1. Ti₃Pd (Pm3̄n, #223): r2SCAN meta-GGA interband contribution to ε_2 at 0.5 eV 75, interband contribution to ε_2 at 0.75 eV 70, interband contribution to ε_2 at 1 eV 65, interband contribution to ε_2 at 1.25 eV 50, interband contribution to ε_2 at 1.5 eV 39, interband contribution to ε_2 at 2 eV 21